Calculated properties

crystal	symmetry	system	method	remark	result
Zr2WMoS8	Pm, no. 6	neutral S-site vacancy (site 6 of 8), simulation box of 24 atoms	r2SCAN+D3(BJ)	-	mean outward shift of the defect site's first shell of neighbours 0.149 Å; largest shift of a host atom 0.384 Å
Mg2Ga5	I4/mmm, no. 139	substitutional Cu impurity at the Mg site, 1/12 substitution	PET-OMat-S (machine-learned potential)	-	substitution energy 0.7 eV
Ti5TaAl6	Cmmm, no. 65	neutral Ti-site vacancy (next to 8 Al, 1 Ta and 3 Ti), relative to the pure elements, supercell of 36 atoms	r2SCAN	-	formation energy 2.3 eV
TaV3Te8	R-3m, no. 166	-	TM	-	net magnetic moment 0.3 μB per atom
Hf2TiNi2	Immm	(001) surface, 8.4 Å film	LDA	-	work function 3.5 eV
MgAg2In	Fm-3m, no. 225	-	OFR2	-	density of states within about 0.2 eV of the Fermi level 0.209 states/eV per atom; mean Fermi velocity 13.99 10⁵ m/s
Ir2Sn3	C2/c, no. 15	(010) surface, 12.0 Å thick	HSE06	doubtful: it includes the strain energy of another functional's geometry	surface energy 1.1 J/m²
Mo6Cr7	R-3m, no. 166	-	r2SCAN	-	elastic constant C33 431.0 GPa; elastic constant C44 67.50 GPa; Poisson's ratio (Hill average) 0.372; longitudinal speed of sound in a polycrystal 6.482 km/s; transverse speed of sound in a polycrystal 2.930 km/s; elastic Debye temperature 413.5 K
La2Pd6P	R-3m, no. 166	(0001) surface, 22.6 Å thick	HSE06	-	work function 4.1 eV
Pb4ZnSnHg2Te8	C2/m	-	PET-MAD-S 1.6 (machine-learned potential)	-	shear modulus (Hill average) 14.92 GPa; Young's modulus (Hill average) 40.09 GPa; highest zone-centre vibration of the computed cell 113.5 cm⁻¹; Poisson's ratio (Hill average) 0.344; longitudinal speed of sound in a polycrystal 2.796 km/s; transverse speed of sound in a polycrystal 1.364 km/s
CaMgSi2P4	I-4, no. 82	(100) surface, 15.8 Å thick	LDA	-	electron affinity 4.7 eV
Hf2ZrTaS8	P2/m, no. 10	substitutional Nb impurity at the Hf site (site 1 of 2), 1/4 substitution	rVV10	-	substitution energy 1.9 eV
YHf5N6	C2/m, no. 12	-	r2SCAN	-	density of states within about 0.4 eV of the Fermi level 0.295 states/eV per atom
InAlAsSb	Pmn21	neutral As vacancy, 32-atom cell, from the pure elements	PBEsol	-	formation energy 2.6 eV
SbTeSe	P-1, no. 2	-	PET-OMAD-S+D3(BJ) (machine-learned potential)	doubtful	bulk modulus 45 GPa
Cu2FeAlO4	P-3m1, no. 164	-	r2SCAN+rVV10	-	net magnetic moment 0.6 μB per atom
Be2BO3F	R-3c, no. 167	substitutional Si impurity at the B site, 1/6 substitution	r2SCAN+D3(BJ)	doubtful	calculated widest gap near the Fermi level 2.650 eV
C15 ScNi2	-	substitutional Nb impurity at the Sc site, 1/8 substitution	LDA	doubtful: it includes the strain energy of another functional's geometry	substitution energy 1.2 eV
VPt4Pd2	C2/m	neutral V-on-Pt antisite (next to 3 Pd, 8 Pt and 1 V), 28-atom cell, from the pure elements	SG4	doubtful: it includes the strain energy of another functional's geometry	formation energy -1.1 eV
AgAlO2	-	(100) film, about 11 Å thick, with Au for the outermost Ag	HSE12+SOC	-	calculated band gap 3.2 eV
YNb2O6	C2/m, no. 12	-	PBEsol	-	density of states within about 0.2 eV of the Fermi level 0.490 states/eV per atom; shear modulus (Hill average) 49.81 GPa; Young's modulus (Hill average) 133.0 GPa; Poisson's ratio (Hill average) 0.335; longitudinal speed of sound in a polycrystal 6.269 km/s; transverse speed of sound in a polycrystal 3.126 km/s
Rb2AgBr3Cl	Amm2	-	r2SCAN	-	lattice constant a 4.436 Å; lattice constant b 10.54 Å; lattice constant c 10.98 Å
SrCuO6I	P312, no. 149	(11-20) surface, 7.7 Å thick	r2SCAN	-	net magnetic moment 0.1 μB per atom
ZrIr2Zn	Fm-3m	Pd substituting for Ir, 1 in 16	r2SCAN+SOC	-	density of states within about 0.4 eV of the Fermi level 0.279 states/eV per atom